Computed values

Formula, Space group, Case, Method, Remark, Density of states within about 0.4 eV of the Fermi level [states/eV per atom]
NaTl-type LiZn, Fd-3m, "Ga on the Zn site (GaZn), 1 in every 16 substituted", GGA-PBEsol, -, 0.315
AgIn3, P63/mmc, -, GGA-PBE, -, 0.413
Au3AgIn, P3m1, "Cd on the In site (CdIn), 1 in every 6 substituted", GGA-PBE, -, 0.373
K2WBr6, Fm-3m, -, GGA-PBEsol, doubtful, 0.757
TaSe4, P4/mcc, -, GGA-PBE, -, 0.270
cubic ZrN, -, "C on the N site (CN), 12.5% C doping", r²SCAN, -, 0.304
Ge3C, Cm, -, r²SCAN, -, 0.099
Nb2WMoS8, P3m1, -, LDA, doubtful, 0.351